WNbSe2Te2 (P-6m2, hexagonal); DFT (PBE) (remark: doubtful: it includes the strain energy of another functional's geometry); ΔH_f: -0.47 eV per atom
AlGa2ScO6 (R3, rhombohedral); MACE-MPA-0 (machine-learned potential); ΔH_f: -2.67 eV per atom
ThSbTe (P4/nmm, tetragonal); r2SCAN meta-GGA; ΔH_f: -1.22 eV per atom
ordered ZrSnS2.5Se1.5 (Pm, monoclinic), two-dimensional crystal, layer number N = 1; PET-OMAD-S+D3(BJ) (machine-learned potential); ΔH_f: -0.83 eV per atom
GaIn8La6Ge (I4/m, tetragonal); DFT (PBEsol); ΔH_f: -0.61 eV per atom
VScC2 (R-3m, rhombohedral); DFT (PBE); ΔH_f: -0.51 eV per atom
FeZrHf2Sc3Te2 (Amm2, orthorhombic); MACE-MPA-0 (machine-learned potential); ΔH_f: -0.58 eV per atom
In3GaTe2Se2 (P3m1); MACE-MPA-0+D3(BJ) (machine-learned potential); ΔH_f: -0.40 eV per atom